Computed values

CH3-functionalized a-SiO2 with 4.1 Si-CH3 sites per nm², surface O atom (bonded to Si, and to O of the adsorbate; 1.5 Å below the adsorbate-free surface's top heavy atom) beside adsorbed atomic O, θ = 0.69 nm⁻²; PBEsol ΔSCF on r2SCAN+rVV10 geometries (remark: its lab check passed, but had no case like this; one small patch, and a learned potential made the glass; at best metastable, as a reacted form is lower; a bond of the surface opens; less sure, as electrons probably drifted into a level that the hole pulls down); O 1s binding energy (referenced to the vacuum level of the adsorbate-free surface, calibrated to one measured line) 538.07 eV; O 1s core-level shift with respect to the substrate line 0.76 eV